First-principles data

[PBEsol] Ta2Ru2PtCo3 [C2/m]: elastic Debye temperature = 453.1 K
[GLLB-SC] MgTiRhGa [F-43m]: mean electron effective mass = 1.10 electron masses
[r²SCAN+rVV10] Pb2SO [Pmc21]: hole mass (harmonic mean over directions) = 0.667 m_e, highest zone-centre vibration of the computed cell = 437.9 cm⁻¹
[HSE06] In2Ga2AlSb5 [I-4m2]: computed smallest direct gap = 0.721 eV, hole mass (harmonic mean over directions) = 0.096 m_e
[TPSS] CsCuCdS2 [Cmme]: mean electron effective mass = 0.38 electron masses
[HISS] HfNi5 [Cmmm], +3% equibiaxial strain in (100): density of states within about 0.2 eV of the Fermi level = 0.378 states/eV per atom, energy relative to the unstrained cell = 16.15 meV/atom, mean in-plane stress, positive in tension = 6.671 GPa
[TM] Ga2B4N3P3 [C222]: hole mass (harmonic mean over directions) = 0.514 m_e
[r²SCAN] BaIn2TeSe3 [C2], -2% equibiaxial strain in (100): volume = 32.7 Å³ per atom
[PBEsol] Mg3CdZn4Te8 [P3m1]: mean electron effective mass = 0.10 electron masses
[PBEsol] ScY3Ga2N6 [P3m1]: volume = 15.0 Å³ per atom
[r²SCAN+D3(BJ)] Ge2Sn3S7Se3 [P3m1]: bulk modulus = 36 GPa
[TASK] InAlAsSb [P3m1]: computed band gap = 0.76 eV
[SevenNet-0 (machine-learned potential)] CaLa2Ga3 [P4/mmm]: shear modulus (Hill average) = 12.67 GPa, Young's modulus (Hill average) = 34.70 GPa, elastic constant C11 = 52.50 GPa, elastic constant C12 = 40.07 GPa, elastic constant C13 = 39.62 GPa, elastic constant C33 = 55.03 GPa
[r²SCAN+rVV10] Cd3Mg2STe4 [R3m] (remark: doubtful: it includes the strain energy of another functional's geometry): formation energy = -0.77 eV per atom
[PBEsol] MoAuZn [P4mm]: resistivity times mean free path, ρλ (in the basal plane) = 8.194 10⁻¹⁶ Ω m², resistivity times mean free path, ρλ (along c) = 13.16 10⁻¹⁶ Ω m², Poisson's ratio (Hill average) = 0.352, longitudinal speed of sound in a polycrystal = 4.462 km/s, transverse speed of sound in a polycrystal = 2.135 km/s, elastic Debye temperature = 288.6 K
[r²SCAN+SOC] Rb2HfBrI5 [I4mm] (remark: doubtful): mean electron effective mass = 1.18 electron masses
[PBEsol] PtFe2Ni [R-3m]: elastic constant C12 = 152.7 GPa, elastic constant C13 = 131.3 GPa, elastic constant C33 = 389.4 GPa, elastic constant C44 = 76.42 GPa, largest spin moment on one atom = 2.727 μB, Poisson's ratio (Hill average) = 0.309
[HSE06] BaPtZn [P6_3/mmc]: bulk modulus = 53 GPa
[PBEsol] InBiS2 [C2/m], P = 4 GPa: lattice constant a = 16.63 Å, lattice constant b = 3.651 Å, lattice constant c = 6.231 Å, density = 6.818 g/cm³, mean distance to the nearest neighbour = 2.589 Å, shortest distance from S to its first shell of neighbours = 2.552 Å
[PET-OMAD-S (machine-learned potential)] CdZn3Si2O8 [R-3m]: bulk modulus = 188 GPa
[PBEsol] Y2LaCu [P4mm]: computed band gap = 0.00 eV
[PBEsol] Y2TiIn2 [Immm] (remark: without LO-TO splitting): highest zone-center phonon frequency = 226 cm⁻¹
[r²SCAN] CrRu2Si [R-3m]: formation energy = -0.52 eV per atom
[PBEsol] lanthanum yttriate (LaYO3) [R-3]: volume = 15.7 Å³ per atom